Simulation summary

HSE06 hybrid DFT predicts that tin replacing silicon at the interface between NiSi(100) and Si(111) (1.3×10¹⁴ cm⁻²) (remark: an idealized interface; the same calculation in r2SCAN failed its lab check) has an n-type SBH modulation by the interfacial dopant, relative to the undoped contact of -0.06 eV.
r2SCAN meta-GGA predicts that C impurity at the P site of the TiN(001)/InP(001) heterointerface (0.72×10¹⁴ cm⁻²) (remark: the Fermi level reaches a band edge; an idealized interface; this method failed its lab check on Si and Ge) has an n-type SBH modulation by the interfacial dopant, relative to the undoped contact of 0.52 eV.
HSE06 hybrid DFT gives indium replacing silicon at the interface between TiSi(010) and Si(110) (1.59×10¹⁴ cm⁻²) (remark: an idealized interface; the same calculation in r2SCAN failed its lab check) an n-type SBH modulation by the interfacial dopant, relative to the undoped contact of 0.05 eV.
r2SCAN meta-GGA gives Zn in place of Ga at the interface of TiN(111) on GaN(10-10) (3.03×10¹⁴ per cm²) (remark: a lone dopant may differ; an idealized interface; this method failed its lab check on Si and Ge) an n-type SBH modulation by the interfacial dopant, relative to the undoped contact of 0.65 eV.
HSE06 hybrid DFT predicts that hydrogen in an interstitial site at the sevenfold interface of a CoSi₂(001) film on Si(001) (1.69×10¹⁴ cm⁻²) (remark: an idealized interface; the same calculation in r2SCAN failed its lab check) has an n-type SBH modulation by the interfacial dopant, relative to the undoped contact of -0.01 eV.
r2SCAN meta-GGA gives interfacial nitrogen impurity on silicon lattice sites, CoSi₂(110) on Si(110) (0.8×10¹⁴ cm⁻²) (remark: another sort of site lies lower; an idealized interface; this method failed its lab check) an n-type SBH modulation by the interfacial dopant, relative to the undoped contact of 0.03 eV.
HSE06 hybrid DFT gives interfacial arsenic impurity on silicon lattice sites, TiN(111) on Si(111) (1.95×10¹⁴ cm⁻²) (remark: a lone dopant may differ; an idealized interface; the same calculation in r2SCAN failed its lab check) an n-type SBH modulation by the interfacial dopant, relative to the undoped contact of 0.35 eV.
HSE06 hybrid DFT predicts that Se in place of N at the interface of Pd(001) on GaN(0001) (1.42×10¹⁴ per cm²) (remark: a coarse k-mesh; a lone dopant may differ; an idealized interface; the same calculation in r2SCAN failed its lab check on Si and Ge) has an n-type SBH modulation by the interfacial dopant, relative to the undoped contact of -0.21 eV.